Simulation summary

According to rev-vdW-DF2, CCHCHC(O)CHC adsorbed on Rh(111) has a shortest C-Rh distance (adsorbate C, surface Rh) of 1.90 Å, a shortest O-Rh distance (adsorbate O, surface Rh) of 2.16 Å, a maximum C-C bond length within the adsorbate of 1.50 Å and a d(C–O) in the adsorbate of 1.28 Å.